CrCl₂F (Immm) was studied in r2SCAN+U+rVV10, where its layer thickness between outermost nuclei equals 3.25 Å, its layer spacing in the crystal equals 5.80 Å and its shortest contact between layers equals 3.62 Å. Within r2SCAN+rVV10, CaNpBr6 (C2/m) is found to have a layer thickness between outermost nuclei of 3.85 Å, a layer spacing in the crystal of 5.83 Å and a shortest contact between layers of 3.91 Å. Within r2SCAN+rVV10, WNbTe₄ (Cm) is found to have a layer thickness between outermost nuclei of 4.26 Å, a layer spacing in the crystal of 6.78 Å and a shortest contact between layers of 3.74 Å. Within r2SCAN+rVV10, YPSe₃S (P1̄) is found to have a layer thickness between outermost nuclei of 5.19 Å, a layer spacing in the crystal of 6.97 Å and a shortest contact between layers of 3.61 Å. Within r2SCAN+rVV10, NbAgS₃ (P1̄) is found to have a layer thickness between outermost nuclei of 5.83 Å, a layer spacing in the crystal of 8.33 Å and a shortest contact between layers of 3.49 Å. Cu₂Se (C2/m) was studied in r2SCAN+rVV10, where its layer thickness between outermost nuclei equals 3.96 Å, its layer spacing in the crystal equals 6.78 Å and its shortest contact between layers equals 3.67 Å. Within r2SCAN+rVV10, InCa₄N (Cmcm) is found to have a layer thickness between outermost nuclei of 6.64 Å, a layer spacing in the crystal of 8.90 Å and a shortest contact between layers of 3.49 Å. Within r2SCAN+rVV10, GeTeSe (P21/m) is found to have a layer thickness between outermost nuclei of 3.01 Å, a layer spacing in the crystal of 5.13 Å and a shortest contact between layers of 3.38 Å.